Formula  Symmetry  System  Method  Remark  Result
Cl-substituted a-Al2O3 (initially bare, 2.7 O nm⁻² replaced, 2 Cl for each)  -  removal of one surface atom as AlCl3(g), cell area 1.11 nm²  rev-vdW-DF2//r2SCAN+rVV10  not checked against measurements; a rebuilt layer, which a real surface needn't reach; an upper bound; one patch of a glass that a learned potential made  removal energy (at the easiest site found, with any ligands taken from the surface) 4.12 eV
Si2ON2  Cmc21  W_Si  r2SCAN with HSE06 band edges  spin-orbit coupling matters here, and is left out; less sure for a partly filled d or f shell; an unsure finite-size correction; the host's gap may be too narrow  transition level above valence band (-2/-3) 5.64 eV; transition level below conduction band (-2/-3) 0.98 eV
CH + I⁺ + 2e⁻ channel in the electron ionization of gas-phase CHI  -  -  CCSD(T)//ωB97X-D3(BJ)  a ground state's spin is unsure; spin-contaminated  thermochemical threshold energy at 0 K 12.89 eV
Ru  Fm-3m  Re solute atom at an Ru lattice site, coherent TB on (111),  RPBE on r2SCAN geometries  not checked against measurements  segregation energy (on the site nearest the fault plane, negative if bound) -0.085 eV
α-cristobalite SiO2(101) slab with single (Q3) silanols at a coverage of 4.9 nm⁻²  -  C atom (in C7H9Ru; bonded to 3 C and Ru) of the adsorbed product of the step O-H* + Ru(EtCp)(dmpd) → O-Ru(EtCp)* + Hdmpd (dmpd = 2,4-dimethylpentadienyl), adsorbed at an areal density of 0.61/nm²  r2SCAN ΔSCF on r2SCAN+rVV10 geometries  its lab check passed, but had no case like this; the product may have lower forms  core-level C 1s binding energy (from the vacuum level of the adsorbate-free surface, calibrated to one measured line) 290.61 eV
wurtzite AlN with 4.17% Sr and 4.17% Hf on the cation sublattice  -  zero stress, one Al44Sr2Hf2N48 special quasirandom structure (SQS), single-domain  r2SCAN  not checked against measurements  piezoelectric constant e33 1.65 C/m²; piezoelectric constant e31 -0.56 C/m²; piezoelectric constant e15 -0.34 C/m²; piezoelectric constant e31,f of a clamped film -1.13 C/m²
fluorinated monoclinic HfO2(-111), with 18.3 F per nm²  -  ligand transfer F* + SOCl2 → Cl* + SOFCl, which hands Cl to a top Hf atom (originally bonded to 5 F and 3 O), 1.31 nm² cell  rev-vdW-DF2//r2SCAN+rVV10  not checked against measurements; other bonds change too; the starting site has a lower form; the surface is metastable, as it has a lower form  reaction energy (from the separated reactants to the separated products) 0.44 eV; reaction energy (from the separated reactants to the adsorbed products, before desorption) 0.22 eV; desorption energy of the gaseous product 0.22 eV
B-Ta2O5  C2/c  vanadium (V, which isn't a vacancy) on Ta's site  HSE06  this method missed its lab check on levels  emission width at 300 K (electron capture at charge 0) 0.81 eV
S-adsorbed Al(110) (θ = 1.1 S/nm², initially adsorbate-free surface)  -  reaction 1/2 S2(g) → S(surface), cell area 0.90 nm²  RPBE//r2SCAN+rVV10  r2SCAN+rVV10 missed its lab check  mean reaction energy (from zero up to this coverage) -2.15 eV
HCN adsorbed on Si-terminated tetragonal MoSi2(112)  -  -  rev-vdW-DF2  the surface itself rearranges  shortest bond from adsorbate C to surface Si 1.89 Å; shortest bond from adsorbate C to surface Mo 2.25 Å; shortest bond from adsorbate N to surface Si 1.83 Å; shortest bond from adsorbate N to surface Mo 2.20 Å; C-H bond length within the adsorbate 1.10 Å; C-N bond length within the adsorbate 1.43 Å
diamond cubic Si  Fd-3m  interstitial Cl, in the lowest form on its migration path  PBEsol  the same calculation in r2SCAN missed its lab check  lowest principal value of the elastic dipole (positive if it expands the crystal) (charge +1, Fermi level at the valence band top) 4.5 eV; middle principal value of the elastic dipole (positive if it expands the crystal) (charge +1, Fermi level at the valence band top) 5.8 eV; highest principal value of the elastic dipole (positive if it expands the crystal) (charge +1, Fermi level at the valence band top) 23.4 eV
a-InGaZnO4 (cooling rate 270 K/ps)  -  Ga atom (bonded to 4 O; 3.56 Å from the defect) at interstitial H (charge -1; as a hydroxyl; nearest metals Zn at 2.4 Å, Zn at 2.5 Å, In at 2.7 Å, In at 2.8 Å and Ga at 3.2 Å)  LAK on r2SCAN geometries  such values missed their lab check; a learned potential made the glass; metals trap two of the electrons, and in HSE06 such forms are almost never as stable as charge +1  quadrupole coupling C_Q of ⁷¹Ga -19.5 MHz
amorphous indium gallium zinc oxide with an atomic ratio of In:Ga:Zn = 1:1:4  -  In atom (neighbours O at 2.16, 2.17, 2.20, 2.20, 2.21 and 2.35 Å; nearest metal Ga at 3.01 Å; 4.17 Å from the defect) at an O vacancy (charge +1; the missing O was bonded to 1 In and 3 Zn; nearest metals Zn at 1.7 Å, Zn at 1.9 Å, In at 2.1 Å, Zn at 2.5 Å and Ga at 3.6 Å)  r2SCAN  a learned potential made the glass; it may ionize in a larger cell; this form is never the stable one in HSE06  net s spin on the atom (in its PAW sphere) 0.001 electrons; net p spin on the atom (in its PAW sphere) 0.000 electrons; net d spin on the atom (in its PAW sphere) 0.000 electrons
CCHNC* dissociation into CHC* and CN* on the Co/Si-terminated CoSi(100) surface  -  -  rev-vdW-DF2  not checked against measurements  reaction energy (each species adsorbed separately) 0.42 eV
amorphous indium gallium zinc oxide with an atomic ratio of In:Ga:Zn = 1:3:6  -  Ga atom (bonded to 4 O; 3.99 Å from the defect) at interstitial H (charge +1; as a hydroxyl; nearest metals Zn at 2.4 Å, Ga at 2.4 Å, Ga at 2.5 Å, Ga at 2.5 Å and Zn at 2.6 Å)  r2SCAN  not checked against measurements; a learned potential made the glass; includes a lasting rearrangement of the glass; without the cell's charged background, about 0.2 eV higher per unit of positive charge; with the core hole its sign may differ  initial-state Ga 1s binding-energy shift (relative to its element's mean in the defect-free film) 0.17 eV; initial-state Ga 1s binding-energy shift (relative to the same atom without the defect) -0.09 eV
gas-phase reaction Hhfac → hfac + H  -  Hhfac: hexafluoroacetylacetone (enol), hfac: hexafluoroacetylacetonate  a collision-limit estimate on CCSD(T)//PBE0-D3(BJ) with Lindemann falloff  not checked against measurements  log10 of an upper bound on the rate constant in s⁻¹ (300 °C, in 100 Pa of N2) -20.4
diamond (C)  -  Te_C, q = +2, n_def = 1 × 10²⁰ cm⁻³, no scattering by free carriers  PBEsol (partly with r2SCAN force constants) + T-matrix and Boltzmann transport  the same calculation in r2SCAN missed its lab check on dopants that give free carriers; from a small supercell, whose images affect the defect strongly  lattice thermal conductivity at 300 K (with only the defect's mass change) 521 W/(m K); lattice thermal conductivity at 300 K (with only the defect's force-constant change) 924 W/(m K)
HfZrO4  P-1  Cr_Zr, ordered phase of the alloy  HSE06  this method missed its lab check on levels  emission width at 300 K (electron capture at charge 0) 0.77 eV
W(110) (clean surface)  -  reaction Mo(C6H6)2 → C12H11Mo* + H* (by C-H scission) at a full inhibitor layer of aniline (bound by aniline → C6H6N* + ½ H2; 2.0 per nm²), A = 1.48 nm², P = 10 Pa  transition-state theory on rev-vdW-DF2//r2SCAN+rVV10  not checked against measurements; a spectator ligand has slipped on or left its metal; an unconfirmed saddle; other bonds change too; with estimated vibrations  Arrhenius activation energy of the reaction from the adsorbed state (250 °C) 1.04 eV; log10 of the rate constant of the reaction from the adsorbed state in s⁻¹ (250 °C) 1.9; log10 of the reverse rate constant in s⁻¹ (250 °C) 10.3
amorphous InGaO_x (In/Ga = 1/5)  -  O atom (neighbours Ga at 1.81 Å (which has 4 O), Ga at 1.92 Å (3 O), In at 2.12 Å (5 O); 2.17 Å from the defect) at an O vacancy (charge 0; the missing O was bonded to 4 Ga; nearest metals Ga at 1.3 Å, Ga at 1.6 Å, Ga at 2.3 Å, Ga at 2.3 Å and Ga at 3.4 Å)  r2SCAN  not checked against measurements; a learned potential made the glass; with the core hole its sign may differ  initial-state O 1s binding-energy shift (relative to its element's mean in the defect-free film) 0.21 eV; initial-state O 1s binding-energy shift (relative to the same atom without the defect) 0.70 eV
adsorbate-free Mo(110) surface  -  ordered monolayer of the carboxylic acid C7H6O2 (R-COOH → RCOO* + ½ H2, R = phenyl), 2-molecule cell, 4.77 molecules/nm²  r2SCAN+rVV10 on rev-vdW-DF2 geometries  not checked against measurements  work function of the uncoated surface 4.76 eV
the gas-phase dissociation Hf(CH2SiMe3)Cl3 → Hf(CH2SiMe3)Cl2 + Cl  -  -  B2GP-PLYP-D3(BJ)//ωB97X-D3(BJ)  not checked against measurements  bond dissociation energy at 0 K 5.45 eV
one added water molecule (whole or as two hydroxyls) in amorphous Ga-Zn oxide (Ga:Zn = 1:1)  -  at a site beside a void where it rests at charge 0 as two hydroxyls, with O bonded to Ga at 1.88 Å, Ga at 1.98 Å, and O bonded to Ga at 2.00 Å, Ga at 2.14 Å, Ga at 2.20 Å  HSE06 (relaxed in HSE06)  a learned potential made the glass; not checked against measurements, and a related check on crystals missed; one site in one model  energy as two hydroxyls less that as the whole molecule -0.15 eV
zinc-blende SiGe  -  P_Ge–F_i center, an ordered alloy, charge 0, atom: P with 4 Si at 2.33 to 2.68 Å, part of the defect  HSE06 ΔSCF on r2SCAN geometries  such values missed their lab check, which had only other elements; one k-point can split like atoms by about 0.3 eV  core-level P 2p binding-energy shift (relative to P on Ge's site at charge +1) -0.85 eV
wurtzite AlN with 4.17% Zn and 4.17% Hf on the cation sublattice  -  zero stress, one Al44Zn2Hf2N48 SQS supercell, coherent switching path through the planar layered-hexagonal structure  r2SCAN+rVV10  -  volume per cation site (at the transition state) 20.07 Å³; c/a ratio (at the transition state) 1.298; computed band gap (at the transition state) 3.50 eV
H2S + clean bixbyite Y2O3(111) system  -  not dissociated, surface concentration 0.52E14 cm-2  RPA+rSE@PBEsol//r2SCAN+rVV10  not checked against measurements; at best metastable, as a reacted form is lower in r2SCAN+rVV10  adsorption energy (negative if bound) -0.35 eV
the gas-phase oxygen transfer CuCl + N2O → CuOCl + N2  -  -  PW6B95-D3(BJ)//ωB97X-D3(BJ)  the same calculation in ωB97M-V missed its lab check on transition metals' reaction enthalpies  reaction enthalpy at 298 K -16.0 kJ/mol
interface-adjacent H interstitial in the Al2O3/GaN(0001) heterostructure  -  depth 3.5 Å in GaN from interface 2 (N-polar (000-1) GaN/Al2O3), q = +1: bonded to 1 N, q = -1: bonded to 3 Ga  HSE06  one site in one model; shallow levels aren't counted; its depth differs with its charge  stable charge with the Fermi level at the VBM of GaN 1 e; stable charge with the Fermi level at the CBM of GaN -1 e
zinc-blende BN  -  Na_B, net charge -2 e  HSE06  -  on-site force constant of Na (in any direction) 23.9 eV/Å²
AlN  P63mc  periodically ordered alloy containing 1 Sc_Al per 2 Al lattice sites, wurtzite-type, uncharged AlScN2 cell in space group P3m1 with full (0001) monolayers of Sc, [0001] tensile loading with all other stresses relaxed to zero  HSE06 on r2SCAN geometries  on a coarse k-mesh that may miss the band edges  band gap (from the highest filled to the lowest empty level, so zero if the guest adds carriers, at r2SCAN's highest stress) 3.28 eV
amorphous InGaO_x (In/Ga = 1/1)  -  O atom (bonded to 3 In at 2.08 to 2.18 Å), sample 1, generated by quenching, no defect introduced  LAK on r2SCAN geometries  such values missed their lab check; a learned potential made the glass  quadrupole coupling C_Q of ¹⁷O 4.10 MHz
wurtzite Al0.75Sc0.25N with hafnium substituted on 12.5% of cation sites and a compensating cation-vacancy concentration of 4.17% of cation sites  -  zero stress, one Al28Sc12Hf6N48 special quasirandom structure (SQS)  r2SCAN+rVV10  -  mean Born effective charge of N (perpendicular to c) -2.79 e; mean Born effective charge of N (along c) -3.05 e